{"formula": "hexagonal SmRh3Si2", "sg": "P6/mmm", "xc": "r²SCAN", "reflectance dip wavelength [nm]": 440, "R_min at the reflectivity dip [%]": 39}
{"formula": "tetragonal PrOsPO", "sg": "P4/nmm", "xc": "r²SCAN", "reflectance dip wavelength [nm]": 400, "R_min at the reflectivity dip [%]": 32}
{"formula": "orthorhombic Zn3In", "sg": "Cmcm", "xc": "r²SCAN", "reflectance dip wavelength [nm]": 740, "R_min at the reflectivity dip [%]": 77}
{"formula": "orthorhombic Sr2PdGa5", "sg": "Cmcm", "xc": "r²SCAN", "reflectance dip wavelength [nm]": 390, "R_min at the reflectivity dip [%]": 53}
{"formula": "tetragonal Sc5Rh4Ir", "sg": "P4/mmm", "xc": "r²SCAN", "reflectance dip wavelength [nm]": 410, "R_min at the reflectivity dip [%]": 27}
{"formula": "cubic CeN", "sg": "Fm-3m", "xc": "r²SCAN", "reflectance dip wavelength [nm]": 720, "R_min at the reflectivity dip [%]": 18}
{"formula": "monoclinic La4Ir2S", "sg": "C2/m", "xc": "r²SCAN", "reflectance dip wavelength [nm]": 600, "R_min at the reflectivity dip [%]": 29}
{"formula": "monoclinic LaAsO", "sg": "P21/m", "xc": "r²SCAN", "reflectance dip wavelength [nm]": 620, "R_min at the reflectivity dip [%]": 18}
{"formula": "hexagonal Zr4AgC3", "sg": "P63/mmc", "xc": "r²SCAN", "reflectance dip wavelength [nm]": 450, "R_min at the reflectivity dip [%]": 40}
{"formula": "Y2CoAgC", "sg": "P4/mmm", "xc": "r²SCAN", "reflectance dip wavelength [nm]": 690, "R_min at the reflectivity dip [%]": 40}
{"formula": "orthorhombic ZrNi", "sg": "Pmma", "xc": "r²SCAN", "reflectance dip wavelength [nm]": 460, "R_min at the reflectivity dip [%]": 43}
{"formula": "orthorhombic NiPdRhS4", "sg": "Imma", "xc": "r²SCAN", "reflectance dip wavelength [nm]": 560, "R_min at the reflectivity dip [%]": 44}
{"formula": "orthorhombic Ba2AuS3", "sg": "Immm", "xc": "r2SCAN+rVV10", "reflectance dip wavelength [nm]": 550, "R_min at the reflectivity dip [%]": 17}
{"formula": "cubic Nb3Zn3N", "sg": "Fd-3m", "xc": "r²SCAN", "reflectance dip wavelength [nm]": 440, "R_min at the reflectivity dip [%]": 45}
{"formula": "hexagonal Y2ScAl6", "sg": "P6/mmm", "xc": "r²SCAN", "reflectance dip wavelength [nm]": 540, "R_min at the reflectivity dip [%]": 49}
{"formula": "hexagonal MgHf4InN2", "sg": "P-6m2", "xc": "r²SCAN", "reflectance dip wavelength [nm]": 570, "R_min at the reflectivity dip [%]": 46}